DFT results

* 5-layer stack of WSe2 in AbA BcB AbA BaB CbC stacking, site order: bottom to top, uppercase = anion: rev-vdW-DF2 (remark: not checked against measurements) spacing between the facing atomic planes of layers 1 and 2 (from the bottom) 3.185 Å, spacing between the facing atomic planes of layers 2 and 3 (from the bottom) 3.186 Å, spacing between the facing atomic planes of layers 3 and 4 (from the bottom) 3.178 Å, spacing between the facing atomic planes of layers 4 and 5 (from the bottom) 3.185 Å
* wurtzite zinc monoxide (space group P63mc), nitrogen–vacancy defect pair (NO–VZn), charge 0, spin 1/2, about C1 symmetry, nucleus: N with 1 O at 1.37 Å and 2 Zn at 1.99 Å, part of the defect and with the most spin: DFT-HSE06 (remark: this charge is never the stable one) isotropic ¹⁴N hyperfine coupling a 41.6 MHz, axial ¹⁴N hyperfine coupling b (A∥ = a + 2b) 36.2 MHz, quadrupole coupling eQVzz/h of ¹⁴N -5.68 MHz, field-gradient asymmetry η 0.73, net spin on the atom (in its Voronoi cell) 0.709 electrons, net s spin on the atom (in its PAW sphere) 0.023 electrons
* the reaction Ir(EtCp)(cod)* → Ir(cyclo[C(CHCH3)CHCHCHCH])(cod)* + H* on Al/Ir-terminated IrAl(110), cod: 1,5-cyclooctadiene: harmonic transition-state theory on optB88-vdW//rev-vdW-DF2 (remark: the same calculation in rev-vdW-DF2 missed its lab check on barriers) log10 of the forward rate constant in s⁻¹ (200 °C) 3.5, log10 of the forward rate constant in s⁻¹ (300 °C) 5.1, log10 of the forward rate constant in s⁻¹ (400 °C) 6.2, log10 of the backward rate constant in s⁻¹ (300 °C, per site at unit coverages) -5.5, log10 of the reaction probability per collision from the gas (300 °C) -3.1
* perovskite SrTiO3 with 1 Zr for Ti in 4 formula units, (111) film at +2% biaxial strain, space group P1, pseudocubic axes a ≤ b ≤ c, single domain at 0 K and fixed strain: r2SCAN+rVV10 with PBEsol's Born charges and ε∞ (remark: this method missed its lab check; for one orientation of the dopants; the cell is polar, so this may be a frozen ferroelectric's response; r2SCAN+rVV10 missed a lab check of how strain shifts anatase's soft mode; omits the quantum motion that keeps real SrTiO3 non-polar) polarization induced by 1 MV/cm (normal to the film, in the softer sense) 6.30 μC/cm², energy density stored at 1 MV/cm (normal to the film, in the softer sense) 3.21 J/cm³
* pair of neutral B and Ag atoms in vacuum, lowest-lying state found, central collision (b = 0), energy in the centre-of-mass frame: scalar-relativistic Hartree-Fock (remark: not checked against measurements) distance of closest approach (at 1000 eV) 0.3883 Å, distance of closest approach (at 3000 eV) 0.2473 Å
* HfO2 (space group Pca21), interstitial Mg: r2SCAN with HSE06 band edges (remark: the carriers may be the host's own; a lower state may be missing; a further charge may be stable) highest stable charge 2 e, lowest stable charge 0.00 e
* clean (0001) surface of ruthenium, C atom (bonded to 3 C and Ru; one of 3 alike) of intact adsorbed (2,4-dimethylpentadienyl)(ethylcyclopentadienyl)ruthenium, areal coverage of 0.99 per square nanometer: PBEsol ΔSCF on r2SCAN+rVV10 geometries (remark: its lab check passed, but had no case like this; partly dissociated, with a bond stretched by over 18%) core-level C 1s binding energy (from the Fermi level, calibrated to one measured line) 284.94 eV
* the gas-phase dissociation Ge(NHMe)4 → Ge(NHMe)3 + NHMe: B2GP-PLYP-D3(BJ)//ωB97X-D3(BJ) (remark: not checked against measurements) bond dissociation energy at 0 K 3.44 eV